Computed values

Within rev-vdW-DF2, scission of surface-bound CHCCH into surface-bound CHC and CH on Ir(100) (remark: this method missed its lab check) is found to have an activation barrier from the adsorbed reactant of 0.97 eV.
the reaction MoCp2Cl2* → MoCp2Cl* + Cl* on Mo(110) precovered with 3.4 C2H5 per nm² (A = 1.75 nm²) was studied in r²SCAN+rVV10//rev-vdW-DF2 (remark: the same calculation in rev-vdW-DF2 missed its lab check on clean surfaces' barriers; an adsorbed state may be short-lived; it may split as it lands), where its activation barrier from the adsorbed reactant equals 0.33 eV.
Within rev-vdW-DF2, the reaction CH3F* → CH3* + F* on Pt(111) (remark: this method missed its lab check) is found to have an activation barrier from the adsorbed reactant of 1.75 eV and an energy of the transition state relative to the gas-phase reactant of 1.53 eV.
the elementary step CHCCH* → CHC* + CH* on NiSi(111) (Ni/Si termination) precovered with 13.0 O per nm² (A = 1.16 nm²) was studied in optB88-vdW//rev-vdW-DF2 (remark: the same calculation in rev-vdW-DF2 missed its lab check on clean surfaces' barriers; the surface itself rearranges; the layer rearranges into a lower form than its reference; the layer has a lower arrangement that the search missed; the barrier may be too high, as the path starts above the reactants' lowest state; counts from the reactant's rearranged layer; the top may be too high, as its layer is in a higher form than the reactant's; may include a further rebuilding of the surface), where its activation barrier from the adsorbed reactant equals 2.45 eV.
Within optB88-vdW//rev-vdW-DF2, the reaction Rh(acac)(cod)* → Rh(acac)* + cod* on Rh(211) precovered with 11.2 H per nm² (1.78 nm² cell, acac: acetylacetonate, cod: 1,5-cyclooctadiene) (remark: the same calculation in rev-vdW-DF2 missed its lab check on clean surfaces' barriers; a lower path may have been missed; only an estimate, as no saddle converged) is found to have an activation barrier from the adsorbed reactant of 0.75 eV and an energy of the transition state relative to the gas-phase reactant of -1.31 eV.
the reaction H2* → 2 H* on Cl-precovered (9.9 nm⁻²), Si-terminated CoSi2(111) (A = 1.12 nm²) was studied in rev-vdW-DF2 (remark: this method missed its lab check on clean surfaces' barriers; the surface itself rearranges; the layer rearranges into a lower form than its reference; the layer has a lower arrangement that the search missed; the barrier may be too high, as the path starts above the reactants' lowest state; counts from the reactant's rearranged layer; the top may be too high, as its layer is in a higher form than the reactant's; may include a further rebuilding of the surface; DFT didn't follow the whole path), where its activation barrier from the adsorbed reactant equals 1.53 eV.
Al(CH2CHCH2)I2* → AlI2* + CH2CHCH2* on Al-terminated Ni2Al3(10-11) was studied in r²SCAN+rVV10//rev-vdW-DF2 (remark: the same calculation in rev-vdW-DF2 missed its lab check; the barrier may be too low, as DFT didn't follow the whole path), where its activation barrier from the adsorbed reactant equals 0.76 eV and its energy of the transition state relative to the gas-phase reactant equals -2.62 eV.
the reaction SiH3CH3* → CH3* + SiH3* on Si-terminated tetragonal WSi2(112) precovered with 8.0 Cl per nm² (1.24 nm² cell) was studied in rev-vdW-DF2 (remark: this method missed its lab check on clean surfaces' barriers; the surface itself rearranges; the layer rearranges into a lower form than its reference; the layer has a lower arrangement that the search missed; counts from the reactant's rearranged layer; the top may be too high, as its layer is in a higher form than the reactant's; may include a further rebuilding of the surface; only an estimate, as no saddle converged), where its activation barrier from the adsorbed reactant equals 3.06 eV.